Relaxed structures from a DFT study of interstitial H near the interface of HfO2 on GaAs(110)

They can include metastable forms and reference structures, such as a clean host or a free molecule. Learned potentials proposed many of the starting structures, and made any amorphous part.

A periodic cell (As48Ga48H5Hf39O78, net moment 1 μB), relaxed in r2SCAN:
218
Lattice="11.3358 0 0 0 12.0234 0 -0.0142 0.5917 27.5038" pbc="T T T"
As 7.051 0.103 -0.001
Ga 8.207 2.255 0.102
As 1.252 0.113 0.303
As 6.859 4.331 0.273
Ga 2.845 2.044 0.43
As 1.328 4.035 0.424
Ga 8.42 6.161 0.513
Ga 8.703 10.368 0.5
As 7.291 8.348 0.607
Ga 2.664 10.155 0.573
As 1.306 8.071 0.714
Ga 2.638 6.015 0.798
Ga 5.848 0.193 2.203
As 9.804 2.215 2.189
Ga 0.019 0.279 2.403
As 4.296 2.126 2.422
Ga 11.284 4.147 2.441
Ga 5.654 4.183 2.425
As 4.309 10.251 2.379
As 4.322 6.217 2.509
As 9.764 6.404 2.548
H 8.819 7.744 2.531
Ga 5.705 8.25 2.509
As 9.982 10.299 2.568
Ga 0.003 8.292 2.716
Ga 8.518 2.158 4.306
As 1.431 0.238 4.43
As 7.081 0.173 4.356
Ga 2.915 2.184 4.45
As 7.069 4.137 4.437
As 1.454 4.182 4.405
Ga 2.879 10.271 4.417
Ga 2.871 6.192 4.502
As 7.078 8.213 4.531
Ga 8.502 10.223 4.512
Ga 8.422 6.155 4.594
As 1.503 8.226 4.592
As 9.928 2.192 6.344
Ga 5.694 0.192 6.383
Ga 0.036 4.179 6.405
Ga 0.022 0.202 6.459
As 4.269 2.181 6.484
Ga 5.679 4.178 6.466
As 4.282 6.195 6.504
As 9.946 6.184 6.494
Ga 0.015 8.208 6.543
Ga 5.651 8.235 6.501
As 4.245 10.24 6.453
As 9.947 10.213 6.497
Ga 8.519 2.194 8.363
As 1.459 4.195 8.395
As 7.119 12.197 8.375
As 1.403 0.195 8.501
Ga 2.845 2.173 8.484
As 7.094 4.189 8.463
Ga 2.865 6.199 8.511
Ga 8.508 6.199 8.483
As 1.447 8.193 8.524
As 7.093 8.216 8.485
Ga 2.827 10.229 8.465
Ga 8.544 10.198 8.511
As 9.974 2.213 10.345
Ga 0.062 4.207 10.378
Ga 5.677 12.199 10.351
As 4.242 2.162 10.494
Ga 5.631 4.185 10.452
As 4.264 6.216 10.534
As 9.932 6.183 10.47
Ga 0.053 8.152 10.544
Ga 5.65 8.243 10.471
As 4.202 10.226 10.479
As 9.995 10.169 10.521
Ga 0.018 12.218 10.554
As 7.277 12.191 12.218
Ga 8.494 2.284 12.261
As 1.524 4.177 12.34
As 7.03 4.199 12.448
Ga 8.385 6.219 12.375
As 7.026 8.236 12.473
Ga 8.569 10.128 12.509
Ga 2.74 10.217 12.503
Ga 2.91 2.138 12.593
As 1.46 8.12 12.578
As 1.367 12.238 12.646
Ga 2.974 6.149 12.663
Ga 5.67 12.11 13.941
As 10.016 2.334 14.211
Ga 11.324 4.492 14.158
As 9.676 6.24 14.419
Ga 11.181 8.196 14.422
As 4.156 10.233 14.419
Ga 5.693 4.165 14.532
Ga 5.649 8.252 14.525
As 4.339 2.071 14.579
Ga 11.127 12.225 14.632
As 9.794 10.192 14.688
As 4.3 6.187 14.766
H 8.962 2.39 15.297
O 1.166 5.043 15.433
O 6.493 11.686 15.597
H 6.594 8.484 15.746
O 7.028 4.13 15.956
O 0.41 8.017 16.318
O 0.086 0.721 16.516
Hf 4.375 11.933 16.623
Hf 8.333 5.618 16.737
Hf 1.568 6.253 16.827
O 8.667 7.899 17.215
O 9.071 3.824 17.309
Hf 10.248 9.069 17.332
O 6.534 6.306 17.431
Hf 7.242 11.619 17.383
O 3.087 1.192 17.476
O 5.86 1.2 17.471
O 2.737 10.754 17.482
Hf 10.395 2.335 17.645
Hf 6.93 2.872 17.618
O 3.239 7.493 17.635
O 8.535 1.316 17.686
O 2.892 4.921 17.715
O 5.381 10.516 17.78
O 8.987 10.662 17.816
O 5.097 3.787 17.851
O 0.234 5.532 18.045
Hf 4.641 5.948 18.009
Hf 1.3 12.193 18.061
O 1.086 2.468 18.205
Hf 3.215 3.025 18.384
Hf 3.71 9.299 18.478
O 8.721 5.957 18.745
O 0.075 10.422 18.678
Hf 7.428 7.578 18.928
O 10.814 0.938 19.134
O 10.638 7.941 19.055
O 5.285 7.769 19.233
O 7.256 11.798 19.491
Hf 10.552 5.934 19.643
Hf 9.331 11.695 19.607
O 7.164 3.224 19.655
O 10.425 3.464 19.676
O 2.16 9.069 19.865
O 7.708 9.282 19.886
O 1.935 0.671 19.989
O 4.349 2.139 20.04
O 4.923 5.233 19.98
O 2.26 3.747 20.054
O 4.206 10.372 20.22
Hf 0.726 2.409 20.439
Hf 0.171 9.155 20.375
Hf 6.284 10.48 20.645
O 7.257 6.824 20.826
Hf 8.784 3.391 20.93
O 8.936 1.251 20.977
Hf 5.535 3.452 20.965
O 0.677 6.386 21.041
O 10.141 10.604 21.092
Hf 3.498 0.582 21.239
O 9.413 5.283 21.228
Hf 5.266 6.798 21.26
O 3.294 7.064 21.452
Hf 2.271 5.162 21.559
O 5.431 12.1 21.616
O 10.052 8.036 21.684
Hf 3.131 9.161 21.744
O 5.298 8.827 21.879
O 0.168 1.276 22.088
O 0.896 3.692 22.115
O 7.223 4.332 22.115
O 4.111 4.272 22.242
O 1.146 8.916 22.237
O 7.542 10.85 22.339
O 2.898 1.859 22.584
Hf 8.184 6.257 22.578
O 3.061 11.055 22.573
O 5.939 2.308 22.704
Hf 9.202 9.571 22.742
Hf 9.672 0.887 22.868
O 9.329 2.986 22.857
Hf 0.208 7.243 23.066
O 5.877 6.498 23.178
O 7.749 8.26 23.34
O 1.782 5.885 23.382
Hf 6.266 12.263 23.408
O 10.001 6.044 23.612
Hf 0.948 2.412 23.749
O 10.036 11.135 23.806
Hf 5.811 8.64 23.919
O 3.542 8.808 23.942
Hf 4.226 3.033 23.958
Hf 7.598 3.174 24.003
O 7.917 1.13 24.051
O 10.26 8.592 24.185
O 5.544 10.594 24.306
O 4.598 0.951 24.491
O 7.817 5.314 24.477
O 10.715 1.443 24.618
Hf 3.418 11.384 24.56
O 1.722 12.438 24.671
O 2.432 3.205 24.839
O 4.009 5.037 24.78
O 0.191 4.209 24.888
O 5.922 3.52 25.011
Hf 5.82 5.672 25.192
O 0.89 7.271 25.172
Hf 2.04 5.246 25.292
O 0.964 9.869 25.334
Hf 9.822 5.069 25.366
Hf 11.306 11.667 25.406
O 5.699 7.607 25.565
Hf 2.561 8.534 25.668
O 8.814 3.361 25.785
Hf 10.738 8.571 26.088
O 3.424 10.314 26.312
O 3.124 6.767 26.421
O 9.732 6.771 26.541
O 10.017 10.423 26.61
H 3.899 2.605 26.79
H 6.326 9.098 26.961

A periodic cell (As48Ga48H5Hf39O78, net moment 1 μB), relaxed in r2SCAN:
218
Lattice="11.3358 0 0 0 12.0234 0 -0.0142 0.5917 27.5038" pbc="T T T"
Ga 8.134 2.306 0.095
As 7.259 8.374 0.181
Ga 9.196 11.09 0.242
As 1.276 0.107 0.328
As 6.873 4.412 0.299
Ga 2.848 2.054 0.446
As 1.31 4.023 0.428
Ga 8.451 6.235 0.59
Ga 2.655 10.14 0.567
H 5.915 7.811 0.666
As 1.289 8.073 0.719
Ga 2.591 6.018 0.79
H 7.606 8.909 1.568
Ga 5.857 0.203 2.213
As 9.796 2.176 2.184
Ga 0.03 0.233 2.431
As 4.287 2.116 2.44
Ga 5.673 4.148 2.43
Ga 11.27 4.1 2.437
As 4.288 10.263 2.382
As 4.24 6.122 2.547
As 9.919 6.168 2.522
As 9.925 10.273 2.478
Ga 5.454 8.192 2.746
Ga 11.225 8.228 2.67
Ga 8.522 2.16 4.303
As 7.067 0.184 4.364
As 1.41 4.141 4.414
As 7.076 4.144 4.438
Ga 2.839 10.241 4.427
As 1.427 0.224 4.456
Ga 2.903 2.175 4.461
Ga 8.479 6.137 4.486
Ga 2.783 6.169 4.534
As 1.428 8.215 4.548
As 7.118 8.192 4.495
Ga 8.495 10.251 4.456
Ga 5.673 0.179 6.384
As 9.908 2.174 6.353
Ga 0 4.168 6.414
As 4.242 10.209 6.439
Ga 0.003 0.186 6.469
As 4.26 2.175 6.486
Ga 5.671 4.172 6.458
As 4.258 6.183 6.494
As 9.919 6.181 6.465
Ga 5.658 8.204 6.486
Ga 11.331 8.196 6.532
As 9.921 10.198 6.467
Ga 8.496 2.18 8.367
As 1.443 4.187 8.39
As 7.097 12.184 8.376
Ga 2.83 2.165 8.484
As 7.076 4.18 8.461
Ga 2.851 6.192 8.511
Ga 8.497 6.185 8.465
As 1.43 8.184 8.514
As 7.084 8.202 8.476
Ga 2.821 10.21 8.458
Ga 8.529 10.191 8.493
As 1.396 12.201 8.5
As 9.961 2.201 10.341
Ga 0.049 4.197 10.377
Ga 5.66 12.189 10.355
As 4.226 2.153 10.493
Ga 5.616 4.176 10.453
As 4.248 6.206 10.531
As 9.919 6.172 10.457
Ga 0.039 8.144 10.537
Ga 5.634 8.233 10.462
As 4.187 10.215 10.478
As 9.98 10.16 10.506
Ga 0.008 12.206 10.554
As 7.264 12.184 12.218
Ga 8.484 2.276 12.261
As 1.508 4.168 12.34
As 7.018 4.191 12.446
Ga 8.374 6.211 12.366
As 7.014 8.227 12.46
Ga 8.558 10.121 12.501
Ga 2.725 10.207 12.506
Ga 2.896 2.13 12.596
As 1.442 8.113 12.574
As 1.352 12.229 12.649
Ga 2.957 6.142 12.661
Ga 5.662 12.103 13.946
As 10.003 2.33 14.212
Ga 11.309 4.49 14.159
As 9.658 6.236 14.415
Ga 11.166 8.19 14.424
As 4.147 10.226 14.417
Ga 5.68 4.161 14.535
Ga 5.638 8.242 14.515
As 4.329 2.065 14.579
Ga 11.11 12.219 14.638
As 9.777 10.186 14.683
As 4.284 6.184 14.758
H 8.947 2.391 15.295
O 1.154 5.05 15.428
O 6.483 11.68 15.601
H 6.595 8.467 15.727
O 7.013 4.129 15.959
O 0.399 8.013 16.315
O 0.075 0.714 16.517
Hf 4.367 11.923 16.628
Hf 8.319 5.619 16.742
Hf 1.561 6.249 16.83
O 8.656 7.899 17.221
O 9.059 3.823 17.31
Hf 10.24 9.066 17.336
O 6.521 6.305 17.438
Hf 7.234 11.616 17.39
O 3.078 1.186 17.475
O 5.851 1.198 17.473
O 2.734 10.748 17.487
Hf 6.923 2.869 17.623
O 3.232 7.489 17.642
O 8.524 1.316 17.689
Hf 10.386 2.333 17.653
O 2.886 4.916 17.714
O 5.375 10.511 17.782
O 8.982 10.663 17.821
O 5.091 3.785 17.863
O 0.224 5.525 18.043
Hf 4.633 5.944 18.027
Hf 1.291 12.185 18.064
O 1.077 2.461 18.205
Hf 3.209 3.016 18.384
Hf 3.708 9.294 18.489
O 8.71 5.956 18.749
O 0.076 10.414 18.674
Hf 7.418 7.578 18.939
O 10.639 7.937 19.049
O 10.804 0.929 19.135
O 5.279 7.769 19.243
O 7.246 11.795 19.497
Hf 10.544 5.932 19.641
Hf 9.319 11.693 19.618
O 7.158 3.221 19.661
O 10.415 3.456 19.676
O 2.162 9.068 19.871
O 7.704 9.283 19.893
O 1.929 0.665 19.991
O 4.344 2.133 20.045
O 4.915 5.234 19.992
O 2.256 3.734 20.052
O 4.205 10.372 20.233
Hf 0.717 2.401 20.442
Hf 0.172 9.15 20.374
Hf 6.282 10.478 20.665
O 7.252 6.823 20.835
Hf 8.777 3.39 20.937
O 8.929 1.25 20.984
Hf 5.529 3.448 20.968
O 0.68 6.378 21.029
O 10.141 10.598 21.093
Hf 3.492 0.576 21.246
O 9.412 5.28 21.231
Hf 5.264 6.797 21.284
Hf 2.273 5.153 21.549
O 3.292 7.063 21.452
O 5.427 12.106 21.625
O 10.052 8.028 21.671
Hf 3.134 9.158 21.756
O 5.304 8.826 21.893
O 0.159 1.273 22.091
O 0.894 3.685 22.11
O 7.213 4.339 22.119
O 4.109 4.275 22.246
O 1.149 8.906 22.236
O 7.538 10.85 22.352
O 2.897 1.854 22.592
Hf 8.186 6.258 22.586
O 3.057 11.052 22.591
O 5.932 2.315 22.717
Hf 9.209 9.567 22.745
Hf 9.664 0.887 22.881
O 9.315 2.99 22.863
Hf 0.211 7.225 23.047
O 5.868 6.51 23.203
O 7.756 8.259 23.343
O 1.782 5.86 23.368
Hf 6.255 12.266 23.421
O 9.998 6.038 23.618
Hf 0.946 2.407 23.754
O 10.021 11.136 23.818
Hf 5.822 8.653 23.945
O 3.556 8.775 23.945
Hf 4.224 3.045 23.967
Hf 7.586 3.179 24.009
O 7.905 1.134 24.062
O 10.292 8.578 24.154
O 5.523 10.604 24.309
O 4.588 0.966 24.509
O 7.81 5.321 24.485
O 10.705 1.451 24.613
Hf 3.39 11.412 24.577
O 1.697 12.454 24.691
O 2.429 3.212 24.843
O 4.006 5.053 24.786
O 0.186 4.211 24.897
O 5.915 3.536 25.027
O 0.921 7.252 25.149
Hf 5.819 5.686 25.209
Hf 2.036 5.255 25.286
O 0.977 9.877 25.349
Hf 9.815 5.068 25.378
Hf 11.262 11.68 25.443
O 5.752 7.627 25.603
Hf 2.563 8.542 25.662
O 8.794 3.368 25.797
Hf 10.755 8.533 26.064
O 3.432 10.315 26.318
O 3.129 6.775 26.441
O 9.961 10.291 26.546
O 9.746 6.752 26.563
H 3.9 2.655 26.807
As 6.968 0.745 27.496

A periodic cell (As48Ga48H5Hf39O78, net moment 1 μB), relaxed in r2SCAN:
218
Lattice="11.3358 0 0 0 12.0234 0 -0.0142 0.5917 27.5038" pbc="T T T"
Ga 8.185 2.283 0.088
As 1.267 0.121 0.29
As 6.897 4.395 0.284
Ga 2.844 2.069 0.427
As 1.328 4.053 0.429
Ga 8.574 10.447 0.357
Ga 8.528 6.163 0.635
Ga 2.656 10.156 0.581
As 1.295 8.084 0.707
As 7.356 8.319 0.655
Ga 2.64 6.036 0.788
Ga 5.826 0.202 2.186
As 9.806 2.189 2.178
Ga 0.047 0.31 2.381
As 4.288 2.13 2.421
Ga 5.666 4.176 2.415
As 4.317 10.238 2.368
Ga 11.32 4.043 2.457
As 4.327 6.206 2.503
Ga 5.709 8.237 2.502
As 9.627 10.711 2.496
As 9.948 6.032 2.581
H 10.497 9.236 2.638
Ga 0.101 7.894 2.784
Ga 8.516 2.156 4.299
As 1.438 0.185 4.42
As 7.018 0.212 4.376
As 1.474 4.134 4.415
As 7.077 4.144 4.431
Ga 2.891 10.22 4.404
Ga 2.919 2.143 4.457
Ga 2.929 6.127 4.531
Ga 8.48 6.142 4.523
As 7.117 8.192 4.493
As 1.573 8.141 4.638
Ga 8.421 10.271 4.551
As 9.932 2.17 6.336
Ga 0.027 0.181 6.448
Ga 5.658 0.192 6.403
Ga 0.037 4.16 6.402
As 4.262 10.2 6.441
As 4.254 2.176 6.501
Ga 5.71 4.141 6.475
As 4.328 6.153 6.528
As 9.945 6.165 6.478
Ga 0.028 8.171 6.541
Ga 5.689 8.197 6.483
As 9.96 10.187 6.467
Ga 8.534 2.165 8.365
As 1.455 4.188 8.397
As 7.125 12.175 8.368
Ga 2.834 2.166 8.493
As 7.115 4.159 8.472
Ga 2.877 6.182 8.512
Ga 8.518 6.177 8.474
As 1.452 8.175 8.527
As 7.108 8.196 8.479
Ga 2.839 10.204 8.453
Ga 8.559 10.178 8.493
As 1.412 12.195 8.49
As 9.988 2.193 10.345
Ga 5.686 12.183 10.346
Ga 0.064 4.197 10.382
As 4.246 2.146 10.492
Ga 5.637 4.168 10.452
As 4.271 6.201 10.536
As 9.935 6.17 10.468
Ga 0.06 8.137 10.546
Ga 5.656 8.23 10.462
As 4.208 10.212 10.473
As 10.002 10.154 10.511
Ga 0.031 12.198 10.549
As 7.281 12.181 12.216
Ga 8.502 2.272 12.259
As 1.529 4.166 12.341
As 7.036 4.187 12.447
Ga 8.387 6.211 12.371
As 7.029 8.228 12.465
Ga 8.574 10.12 12.5
Ga 2.748 10.205 12.502
Ga 2.914 2.126 12.591
As 1.464 8.111 12.581
As 1.374 12.225 12.645
Ga 2.978 6.139 12.665
Ga 5.674 12.103 13.939
As 10.021 2.332 14.211
Ga 11.327 4.492 14.157
As 9.675 6.238 14.417
Ga 11.181 8.194 14.422
As 4.161 10.227 14.42
Ga 5.697 4.16 14.53
Ga 5.655 8.248 14.52
As 4.344 2.064 14.575
Ga 11.129 12.222 14.63
As 9.794 10.19 14.682
As 4.307 6.183 14.765
H 8.968 2.385 15.298
O 1.167 5.056 15.43
O 6.497 11.688 15.595
H 6.607 8.478 15.736
O 7.028 4.131 15.957
O 0.407 8.023 16.32
O 0.084 0.723 16.516
Hf 4.371 11.94 16.62
Hf 8.332 5.624 16.738
Hf 1.564 6.261 16.829
O 8.664 7.903 17.215
O 9.071 3.83 17.309
Hf 10.243 9.075 17.332
O 6.532 6.31 17.431
Hf 7.237 11.622 17.384
O 3.084 1.2 17.474
O 5.857 1.205 17.469
O 2.735 10.762 17.48
Hf 10.393 2.34 17.642
Hf 6.927 2.876 17.619
O 3.236 7.501 17.63
O 8.532 1.322 17.689
O 2.888 4.929 17.716
O 5.093 3.793 17.849
O 5.378 10.522 17.776
O 8.983 10.669 17.815
O 0.23 5.541 18.046
Hf 4.638 5.955 18.007
Hf 1.298 12.199 18.061
O 1.082 2.478 18.203
Hf 3.211 3.033 18.384
Hf 3.707 9.306 18.477
O 8.716 5.962 18.748
O 0.072 10.43 18.677
Hf 7.423 7.583 18.929
O 10.812 0.948 19.134
O 10.63 7.949 19.057
O 5.279 7.774 19.231
O 7.252 11.807 19.492
Hf 10.548 5.942 19.644
Hf 9.326 11.707 19.604
O 7.16 3.234 19.656
O 10.421 3.477 19.677
O 2.155 9.077 19.864
O 7.697 9.29 19.882
O 1.932 0.682 19.988
O 4.346 2.151 20.04
O 4.92 5.242 19.978
O 2.255 3.758 20.054
O 4.204 10.379 20.218
Hf 0.721 2.42 20.437
Hf 0.165 9.163 20.375
Hf 6.28 10.491 20.646
O 7.251 6.835 20.829
Hf 8.78 3.405 20.93
O 8.931 1.263 20.974
Hf 5.531 3.463 20.964
O 0.672 6.4 21.041
O 10.132 10.611 21.088
Hf 3.491 0.597 21.242
O 9.411 5.296 21.233
Hf 5.26 6.805 21.262
O 3.288 7.075 21.453
Hf 2.264 5.174 21.558
O 5.425 12.113 21.616
O 10.045 8.046 21.689
Hf 3.125 9.173 21.742
O 5.291 8.836 21.879
O 0.162 1.288 22.086
O 0.886 3.707 22.114
O 7.218 4.347 22.118
O 4.107 4.287 22.238
O 1.14 8.929 22.238
O 7.535 10.861 22.342
O 2.886 1.879 22.578
Hf 8.18 6.271 22.581
O 3.055 11.068 22.569
O 5.931 2.323 22.707
Hf 9.197 9.583 22.744
Hf 9.665 0.901 22.864
O 9.323 2.998 22.855
Hf 0.202 7.257 23.071
O 5.869 6.512 23.183
O 7.743 8.274 23.342
O 1.777 5.897 23.382
Hf 6.257 12.279 23.409
O 9.993 6.059 23.621
Hf 0.942 2.424 23.745
O 10.036 11.149 23.798
Hf 5.803 8.658 23.914
O 3.533 8.837 23.945
O 7.911 1.144 24.05
Hf 4.222 3.045 23.956
Hf 7.596 3.192 24.005
O 10.253 8.607 24.19
O 5.543 10.609 24.313
O 4.58 0.959 24.481
O 7.809 5.334 24.483
O 10.71 1.457 24.616
Hf 3.412 11.379 24.561
O 1.718 12.442 24.662
O 2.424 3.214 24.838
O 4.005 5.043 24.772
O 0.18 4.226 24.894
O 5.918 3.538 25.015
Hf 5.812 5.689 25.196
O 0.884 7.284 25.173
Hf 2.033 5.251 25.287
Hf 9.816 5.095 25.38
O 0.954 9.88 25.352
Hf 11.302 11.682 25.4
O 5.684 7.63 25.565
Hf 2.554 8.529 25.675
O 8.814 3.378 25.779
Hf 10.726 8.596 26.098
O 3.414 10.314 26.319
O 3.131 6.757 26.408
O 9.747 6.791 26.572
O 9.982 10.455 26.59
H 3.902 2.65 26.793
H 6.434 8.793 26.971
As 6.91 0.776 27.422

A periodic cell (As48Ga48H5Hf39O78, charge +1), relaxed in r2SCAN:
218
Lattice="11.3358 0 0 0 12.0234 0 -0.0142 0.5917 27.5038" pbc="T T T"
Ga 8.207 2.264 0.073
As 1.253 0.094 0.306
As 6.887 4.356 0.281
Ga 2.887 1.992 0.413
As 1.41 3.988 0.406
Ga 8.476 6.158 0.54
Ga 8.698 10.372 0.461
Ga 2.655 10.138 0.568
As 1.279 8.056 0.721
As 7.336 8.317 0.654
Ga 2.642 6.018 0.784
Ga 5.863 0.181 2.201
As 9.813 2.171 2.187
As 10.171 6.119 2.296
Ga 0.027 0.228 2.405
As 4.317 2.108 2.421
Ga 0.085 3.977 2.409
Ga 5.651 4.181 2.407
As 4.31 10.242 2.37
As 4.315 6.206 2.507
Ga 5.683 8.232 2.489
As 9.944 10.263 2.555
Ga 11.302 8.276 2.732
H 9.201 5.721 3.417
Ga 8.544 2.158 4.32
As 1.433 0.213 4.432
As 7.081 0.184 4.361
Ga 2.932 2.152 4.449
As 1.476 4.146 4.417
Ga 2.879 10.249 4.41
As 7.035 4.115 4.453
Ga 2.863 6.182 4.497
As 7.058 8.271 4.514
Ga 8.522 10.259 4.532
As 1.484 8.21 4.59
Ga 8.194 6.193 4.908
Ga 5.698 0.182 6.394
As 9.926 2.178 6.359
Ga 0.033 4.151 6.404
As 4.24 10.234 6.45
Ga 0.035 0.197 6.468
As 4.257 2.156 6.495
Ga 5.644 4.157 6.502
As 4.27 6.19 6.503
As 9.966 6.188 6.53
Ga 5.638 8.232 6.525
As 9.947 10.219 6.514
Ga 0.023 8.23 6.558
Ga 8.511 2.187 8.38
As 1.452 4.197 8.393
As 7.113 12.192 8.384
As 1.4 0.189 8.511
Ga 2.833 2.17 8.498
As 7.086 4.183 8.473
Ga 2.859 6.199 8.52
Ga 8.498 6.195 8.524
As 1.445 8.194 8.535
As 7.09 8.214 8.494
Ga 2.827 10.228 8.473
Ga 8.54 10.199 8.529
As 9.97 2.211 10.349
Ga 0.058 4.203 10.382
Ga 5.669 12.2 10.361
As 4.234 2.162 10.498
Ga 5.62 4.184 10.466
As 4.256 6.215 10.537
As 9.933 6.181 10.487
Ga 5.638 8.243 10.48
As 4.197 10.228 10.484
As 9.99 10.168 10.527
Ga 0.048 8.155 10.554
Ga 0.012 12.216 10.564
As 7.271 12.195 12.219
Ga 8.487 2.286 12.267
As 1.518 4.176 12.339
Ga 8.373 6.221 12.383
As 7.023 4.201 12.45
As 7.019 8.239 12.472
Ga 8.559 10.133 12.514
Ga 2.73 10.219 12.509
Ga 2.901 2.139 12.599
As 1.454 8.123 12.58
As 1.36 12.24 12.649
Ga 2.962 6.149 12.668
Ga 5.661 12.115 13.939
As 10.01 2.342 14.209
Ga 11.315 4.5 14.155
As 9.67 6.247 14.416
Ga 11.172 8.204 14.42
As 4.15 10.238 14.418
Ga 5.684 4.169 14.534
Ga 5.64 8.257 14.523
As 4.332 2.076 14.577
Ga 11.116 12.232 14.633
As 9.786 10.2 14.682
As 4.295 6.193 14.76
H 8.956 2.4 15.294
O 1.164 5.061 15.417
O 6.485 11.691 15.592
H 6.593 8.488 15.738
O 7.02 4.138 15.951
O 0.404 8.029 16.31
O 0.08 0.731 16.51
Hf 4.371 11.94 16.622
Hf 8.326 5.628 16.732
Hf 1.563 6.264 16.819
O 8.66 7.911 17.207
O 9.063 3.834 17.305
Hf 10.242 9.079 17.325
O 6.527 6.316 17.426
Hf 7.238 11.629 17.377
O 3.083 1.201 17.471
O 5.856 1.21 17.464
O 2.733 10.764 17.476
Hf 10.391 2.348 17.64
Hf 6.926 2.881 17.614
O 3.234 7.503 17.625
O 8.533 1.326 17.683
O 2.887 4.93 17.703
O 5.094 3.798 17.85
O 5.379 10.525 17.781
O 8.982 10.672 17.811
O 0.227 5.539 18.033
Hf 4.634 5.957 18.004
Hf 1.296 12.204 18.055
O 1.083 2.479 18.198
Hf 3.211 3.034 18.375
Hf 3.703 9.309 18.471
O 8.716 5.971 18.738
O 0.07 10.436 18.669
Hf 7.423 7.592 18.919
O 10.638 7.951 19.043
O 10.812 0.952 19.13
O 5.277 7.78 19.229
O 7.253 11.814 19.485
Hf 10.548 5.944 19.63
Hf 9.327 11.711 19.596
O 7.159 3.235 19.651
O 10.421 3.476 19.67
O 2.155 9.077 19.857
O 7.699 9.293 19.883
O 1.929 0.682 19.985
O 4.342 2.149 20.038
O 2.256 3.757 20.045
O 4.905 5.243 19.979
O 4.194 10.39 20.215
Hf 0.722 2.42 20.43
Hf 0.166 9.17 20.361
Hf 6.274 10.496 20.63
O 7.25 6.832 20.816
Hf 8.78 3.402 20.921
O 8.933 1.265 20.974
Hf 5.528 3.464 20.955
O 0.673 6.392 21.033
O 10.135 10.617 21.081
Hf 3.493 0.592 21.235
O 9.408 5.294 21.217
Hf 5.26 6.815 21.248
O 3.288 7.078 21.447
Hf 2.274 5.171 21.544
O 5.427 12.115 21.61
O 10.047 8.047 21.667
Hf 3.124 9.174 21.733
O 5.292 8.842 21.871
O 0.167 1.288 22.085
O 0.9 3.703 22.111
O 7.216 4.344 22.107
O 4.106 4.277 22.241
O 1.14 8.931 22.229
O 7.533 10.858 22.334
O 2.895 1.865 22.589
Hf 8.181 6.268 22.561
O 3.063 11.065 22.577
O 5.938 2.321 22.705
Hf 9.196 9.585 22.721
Hf 9.67 0.904 22.86
O 9.325 3.003 22.854
Hf 0.205 7.251 23.04
O 5.868 6.513 23.172
O 7.748 8.27 23.326
O 1.784 5.899 23.368
Hf 6.266 12.271 23.399
O 9.998 6.055 23.595
Hf 0.954 2.421 23.739
O 10.035 11.147 23.795
Hf 5.814 8.658 23.903
O 3.54 8.814 23.934
O 7.914 1.142 24.047
Hf 4.226 3.043 23.954
Hf 7.585 3.184 23.984
O 10.254 8.602 24.164
O 5.542 10.606 24.309
O 4.6 0.962 24.49
O 7.813 5.325 24.465
O 10.718 1.456 24.614
Hf 3.423 11.395 24.559
O 1.722 12.443 24.675
O 2.433 3.216 24.842
O 4.007 5.054 24.773
O 0.19 4.225 24.886
O 5.919 3.54 25.016
Hf 5.82 5.693 25.169
O 0.884 7.277 25.161
Hf 9.815 5.081 25.342
Hf 2.038 5.259 25.267
O 0.957 9.873 25.334
Hf 11.302 11.679 25.388
O 5.707 7.629 25.56
Hf 2.557 8.541 25.643
O 8.811 3.372 25.779
Hf 10.733 8.58 26.056
O 3.415 10.309 26.314
O 3.117 6.781 26.419
O 9.726 6.781 26.522
O 10.005 10.43 26.597
H 3.935 2.517 26.776
H 6.405 8.86 26.973
As 7.035 0.697 27.496
